Task: estimate the r2SCAN on r2SCAN+rVV10 geometries result for a surface N atom (bonded to 3 Al, and to C of the adsorbate; level with the adsorbate-free surface's top heavy atom) beside intact adsorbed Ru(EtCp)2 on clean (101̄0)-oriented AlN surface (coverage 0.59 per nm²) (remark: partly dissociated, with a bond stretched by over 18%).
Answer: Bader charge of N (ground state) -1.93 e and Bader charge of N (with the core hole, counting its charge) -1.55 e

Task: estimate the HSE06-D3(BJ)//r2SCAN+rVV10 result for the etch step (*N)(*O)2Si(NH2) + HF(g) + NH3(g) → (*O)2SiF(NH2) + *NH + NH3(g) (HF breaking the Si-N back bond, with NH3 as the proton's relay) on amorphous Si₂N₂O with 1.7 × 10¹⁴ NH₂/cm², 3.4 × 10¹⁴ OH/cm² and 3.4 × 10¹⁴ NH/cm² (at the Si that starts bonded to O at 1.63, O at 1.64, N at 1.71 and N at 1.72 Å, whose 1.72 Å bond breaks, 1.18 nm² cell) (remark: not checked against measurements; one patch of a glass that a learned potential made; one site of one small amorphous model; the surface is metastable, as it has a lower form).
Answer: reaction energy (from the separated reactants to the separated products, at the best site found) -0.52 eV

Q: What does r2SCAN ΔSCF on r2SCAN+rVV10 geometries give for a surface Al atom (bonded to 5 O; 2.4 Å below the adsorbate-free surface's top heavy atom) beside intact adsorbed ZnEt2 on clean surface of Al₂O₃ in the amorphous phase (coverage 0.90 per nm²) (remark: its lab check passed, but had no case like this; one small patch, and a learned potential made the glass; its calibration, in a metal, may not carry over; at best metastable, as a reacted form is lower; a bond of the surface opens)?
A: The core-level Al 2p3/2 binding energy (from the vacuum level of the adsorbate-free surface, calibrated to one measured line) is 80.51 eV.

Task: estimate the r2SCAN+rVV10 result for the reaction P-O + HBr → P-Br + H-O of one molecule with one P-O bond in Si₂₈B₆P₄O₇₅ glass (a borophosphosilicate with Si, B and P in the atomic proportions 14:3:2) (at one 1.58 Å bond picked as typical, with the attacked P bonded to 4 O, and the leaving O to 1 B and 1 P at an angle of 140° to the bond, before the molecule comes) (remark: the glass is a bond-switching model).
Answer: Bader charge of the attacked P 3.77 e and Bader charge of the leaving O -1.59 e